First-principles data

At the r²SCAN level, a Ti2WRu5B2(311) slab (space group P4/mbm) shows a surface energy of 3.02 J/m2.
According to r²SCAN, a Zr6ON2(112) slab (space group Pnnm) has a surface energy of 1.88 J/m2.